DFT results

Mo1 Nb1 Se8 W2 (Pmm2), -1.5% equibiaxial strain in (010) | PBE+D3(BJ) | calculated E<sub>g</sub>: 0.0 eV
AlAg3 (Pm-3m) | MACE-MPA-0 (machine-learned potential) | softest optical mode frequency at q = 0 (negative if unstable): 81.94 cm^-1
Ga6Te3SeS2, sheet | HSE06@PBE | calculated min. direct gap: 2.248 eV
Bi2 O6 Ru1 V1 (P4/mmm), under 8 GPa | PBEsol+U+D3(BJ) (remark: doubtful) | calculated E<sub>g</sub>: 0.0 eV
Cd3ZnS4 (Cm), +2.4% uniaxial strain along [100], other dimensions held | DFT (r2SCAN) | hole effective mass (harmonic mean over directions): 0.428 mₑ | strain energy: 3.526 meV per atom | stress along the uniaxial loading direction (positive for tension): 2.232 GPa
Al3 B1 N4 (P3m1), under 2 GPa | GW (G0W0 from PBE) | calculated min. direct gap: 6.298 eV
Al1 Ga2 In1 O6 (R3), biaxially strained by -3% in the (0001) plane, cell otherwise fixed | PET-OMat-S (machine-learned potential) | strain energy: 31.10 meV per atom | mean in-plane stress (negative in compression): -17.02 GPa
Cd4 S1 Se2 Te1 (Cm) | Stillinger-Weber (force field) | average volume per atom: 28 Å³ per atom
PtPd3Ge4 (Pm), -1% biaxial strain in the (001) plane | DFT (PBEsol) | d<sub>max</sub> from Pt to its first coordination shell: 2.976 Å | strain along the (001) plane normal: 1.243 %
Ge3 Pt8 Si5 (Pm), -1% equibiaxial strain in (001) | DFT (PBE) | a: 5.656 Å | b: 3.626 Å | lattice parameter c: 12.29 Å | mass density: 12.64 g/cm3 | average nearest-neighbor distance ⟨d<sub>NN</sub>⟩: 2.447 Å | minimum first-shell distance around Si: 2.405 Å
Ge1 Se4 Sn1 (P2/m), +1% [001] uniaxial strain | DFT (LDA) | calculated E<sub>g</sub>: 0.0 eV
silica (SiO<sub>2</sub>) (P6<sub>2</sub>22), -1% equibiaxial strain in (10-10) | DFT (r2SCAN) | strain energy: 2.119 meV per atom | mean in-plane stress (negative in compression): -2.242 GPa